First-principles data

formula; space group; case; functional; remark; result
AuMo; Cmme; using the NbAu cell parameters; BLYP; doubtful; density of states within about 0.2 eV of the Fermi level 1.013 states/eV per atom
Cu2Ga2S3Te; C2; -; HSE12s; -; bulk modulus 68 GPa